Simulation summary

Ni1 O2 Rb2 (I4/mmm); r²SCAN+U shifted to the HSE06 gap; n∞: 1.71; high-frequency relative permittivity: 2.92; n at 589 nm: 1.75; birefringence in the long-wavelength limit: 0.261; birefringence Δn at 589 nm: 0.307; Abbe value: 24
Cl7 In3 Te1 (Cm); r²SCAN+rVV10; EFG tensor eigenvalue Vzz for Te: 1.10 ×10²¹ V/m²; η of the EFG at Te: 0.92
Al8 Au4 Ba1 Si1 (P4mm); r2SCAN; DOS at the Fermi level: 0.26 per eV per atom
La1 Pt1 Si1 (I41md); r2SCAN; imaginary dielectric function ε2 (interband only) at 3 eV: 10; imaginary dielectric function ε2 (interband only) at 5 eV: 8.4
Al2 Ge2 Y3 (Immm); r2SCAN; C44: 53.0 GPa; C55: 57.7 GPa; C66: 77.2 GPa
Cu6 La1 Mg6 (Immm); r2SCAN; product of resistivity and electron mean free path along the least favourable axis: 16.2 ×10⁻¹⁶ Ω m²
Ni3As (I-4); r2SCAN; per-atom electron population of the occupied Ni(3d) states: 8.9; occupied Ni 3d band centre relative to EF: -1.93 eV; per-atom electron population of the occupied As(4s) states: 1.6; occupied As 4s band centre relative to EF: -13.00 eV; per-atom electron population of the occupied As(4p) states: 3.8; occupied As 4p band centre relative to EF: -5.66 eV
As5 Au1 La6 (C2/m); r²SCAN+rVV10; product of resistivity and electron mean free path along the least favourable axis: 58.1 ×10⁻¹⁶ Ω m²
tetragonal calcium titanium oxide (I4/mcm); r²SCAN shifted to the HSE06 gap; absorption threshold for vertical transitions at α = 1 μm⁻¹: 3.99 eV; calculated absorption onset relative to the band gap: 0.15 eV; absorption threshold for vertical transitions at α = 10 μm⁻¹: 4.18 eV; direct optical absorption coefficient α at λ = 589 nm: 0.00 per μm; ideal solar cell efficiency for a 0.5 μm thick absorber with direct absorption only: 0.0 %
Cu4Au3In (Pmma); r2SCAN; Cu 3d projected DOS at the Fermi level (states/eV per Cu atom): 0.093; Au 5d projected DOS at the Fermi level (states/eV per Au atom): 0.083; In 5s projected DOS at the Fermi level (states/eV per In atom): 0.11; In 5p projected DOS at the Fermi level (states/eV per In atom): 0.45
Ca4Mg3Ir2 (C2/m); r2SCAN; absorption cross section per unit volume of a small sphere in water from 400 to 700 nm: 29 μm²/μm³; absorption cross section per unit volume of a small sphere in water from 700 to 1350 nm: 6.7 μm²/μm³
Cr1 In1 S4 Zn1 (Imma); HSE06; calculated minimum direct band gap: 2.59 eV
Ni2 Si4 Y3 (C2/m); r2SCAN; per-atom electron population of the occupied Y(4d) states: 2.1; occupied Y 4d band centre relative to EF: -2.47 eV; per-atom electron population of the occupied Ni(3d) states: 8.9; occupied Ni 3d band centre relative to EF: -2.06 eV; per-atom electron population of the occupied Si(3p) states: 3.1; occupied Si 3p band centre relative to EF: -3.06 eV
Al3 Rh4 Zr1 (R-3m); r2SCAN; per-atom electron population of the occupied Zr(4d) states: 2.9; occupied Zr 4d band centre relative to EF: -3.79 eV; per-atom electron population of the occupied Rh(4d) states: 8.4; occupied Rh 4d band centre relative to EF: -3.48 eV; per-atom electron population of the occupied Al(3p) states: 2.1; occupied Al 3p band centre relative to EF: -4.36 eV
Pa2Pt4BeSi3 (P-4m2); r2SCAN; electronic density of states N(EF) with SO coupling: 0.58 per eV per atom
Sr2V3O9 (P21/c); r²SCAN+U; total magnetic moment per atom: 0.0 μB per atom
FeP4O11 (P-1); r²SCAN+U; electron effective mass at 15° from [111]: 0.59 m_e; electron effective mass at 14° from [1−10]: 0.60 m_e; electron effective mass along a direction 17° from [001]: 0.64 m_e
Au4 Ge1 In3 (Pmm2); r2SCAN; average Bader charge of Au: -0.69 e; average Bader charge of In: 0.78 e; average Bader charge of Ge: 0.43 e
Ca2 Cu3 Ga5 (Ibam); r2SCAN; formation enthalpy: -0.4 eV atom⁻¹
At6 Cs2 Na1 Y1 (Fm-3m); r²SCAN+rVV10; distance to the convex hull: 24 meV/atom; crystallographic density Dx: 5.66 g/cm³; energy of formation including the spin-orbit interaction: -1.300 eV atom⁻¹
Cs2 F6 Hg1 Pb1 (Fm-3m); r2SCAN; electron effective mass: 0.64 m_e
Ga1 Np1 U1 (P-1); r2SCAN; shortest U–Np distance: 2.52 Å; minimum Ga–Ga interatomic distance: 3.03 Å
B3 H11 Li1 N1 (Cc); r²SCAN+rVV10; shortest N–H distance: 1.02 Å; shortest B–H distance: 1.20 Å; shortest Li–H distance: 1.86 Å
NaMgMnBr5 (C2/c); r²SCAN+U+rVV10; spacing between the uppermost valence band and the next one of like spin: 0.00 eV